Simulation summary

Within PBE0-D3(BJ)//ωB97X-D3(BJ), the reactant complex of the gas-phase ligand exchange Pt(MeCp)(CH3)3 + AlCl3 → Pt(MeCp)(CH3)2Cl + Al(CH3)Cl2 (multiplicity = 1) (remark: not checked against measurements) is found to have an enthalpy at 298 K relative to the separated reactants of -57.3 kJ/mol.

the reactant complex of the gas-phase protolysis TiI4 + CH3OH → Ti(CH3O)I3 + HI (singlet) was studied in PBE0-D3(BJ)//ωB97X-D3(BJ) (remark: not checked against measurements), where its enthalpy at 298 K relative to the separated reactants equals -40.9 kJ/mol.

an intermediate of the gas-phase insertion Ti(N(CH3)2)2Cl2 + SiH2 → Ti(N(CH3)2)2(SiH2Cl)Cl (singlet, with both the old and the new bonds, off the path) was studied in PBE0-D3(BJ)//ωB97X-D3(BJ) (remark: not checked against measurements), where its enthalpy at 298 K relative to the separated reactants equals -112.3 kJ/mol.

Within ωB97M-V//ωB97X-D3(BJ), the prereaction complex for gas-phase formation of BBr2NHNH2 and HBr from BBr3 and N2H4 by protonolysis (multiplicity = 1) (remark: not checked against measurements) is found to have an enthalpy at 298 K relative to the separated reactants of -141.9 kJ/mol.

the reactant complex of the gas-phase oxidative addition CuI + SiH2Cl2 → Cu(SiH2Cl)ClI (singlet) was studied in PW6B95-D3(BJ)//ωB97X-D3(BJ) (remark: not checked against measurements), where its enthalpy at 298 K relative to the separated reactants equals -73.1 kJ/mol.

Within ωB97M-V//ωB97X-D3(BJ), the product complex of the gas-phase ligand exchange TiCpCl3 + BH3 → TiHCpCl2 + BH2Cl (multiplicity = 1) (remark: not checked against measurements) is found to have an enthalpy at 298 K relative to the separated reactants of -59.3 kJ/mol.

the reactant complex of the gas-phase abstraction Cu(dmap)2 + H → Cu(CH3N(CH2)CH2CH(CH3)O)(dmap) + H2 (singlet; dmap: 1-dimethylamino-2-propoxide) was studied in ωB97M-V//ωB97X-D3(BJ) (remark: not checked against measurements), where its enthalpy at 298 K relative to the separated reactants equals -69.3 kJ/mol.

a reaction intermediate of SiBr4 + AlH3 → SiHBr3 + AlH2Br (ligand exchange, gas phase) (on the singlet surface, new bonds made with the old ones still present) was studied in ωB97M-V//ωB97X-D3(BJ) (remark: not checked against measurements), where its enthalpy at 298 K relative to the separated reactants equals 4.1 kJ/mol.

Within ωB97M-V//ωB97X-D3(BJ), a reaction intermediate of ZrCl4 + Al(C2H5)3 → Zr(C2H5)Cl3 + Al(C2H5)2Cl (ligand exchange, gas phase) (on the singlet surface, new bonds made with the old ones still present) (remark: not checked against measurements) is found to have an enthalpy at 298 K relative to the separated reactants of -87.2 kJ/mol.

Within r2SCAN-D4//ωB97X-D3(BJ), the reactant complex of the gas-phase reaction Ru(cyclo[CHCHCHCHN])(EtCp) + Si(OH)(NH2)3 → Ru(cyclo[CHCHCHCHN])(OSi(NH2)3) + EtCpH (singlet; second reactant: a molecular model of a silanol on nitride; surface modeled: silicon nitride; EtCpH: 1-ethylcyclopentadiene) (remark: not checked against measurements) is found to have an enthalpy at 298 K relative to the separated reactants of -40.2 kJ/mol.

Within r2SCAN-D4//ωB97X-D3(BJ), the reactant complex of the gas-phase protolysis TiCl4 + (CH3)3CNH2 → Ti((CH3)3CNH)Cl3 + HCl (singlet) (remark: not checked against measurements) is found to have an enthalpy at 298 K relative to the separated reactants of -62.5 kJ/mol.

the WCl5···SiF(OH)(OSiH3)2 reactant complex leading to W(OSiF(OSiH3)2)Cl4 and HCl in the gas phase (doublet; second reactant: a molecular model of a silanol beside a fluoride; surface modeled: silica) was studied in PBE0-D3(BJ)//ωB97X-D3(BJ) (remark: not checked against measurements; strong spin-orbit coupling is left out), where its enthalpy at 298 K relative to the separated reactants equals -75.8 kJ/mol.